First-principles data

## titanium niobium nitride Ti2NbN3 (Immm, #71)
PET-MAD-S 1.6 (machine-learned potential) results
formation energy: -1.72 eV per atom